amorphous oxide of In and Zn in the atomic ratio 1:2, O atom (bonded to 2 In and 2 Zn; 3.19 Å from the defect) at an O vacancy (charge +2; the missing O was bonded to 2 In and 2 Zn; nearest metals In at 2.2 Å, Zn at 2.3 Å, Zn at 2.4 Å, In at 2.6 Å and Zn at 3.4 Å)
functional: HSE06 on r2SCAN geometries
remark: such values missed their lab check; a learned potential made the glass; includes a lasting rearrangement of the glass
NQCC C_Q for ¹⁷O: 2.05 MHz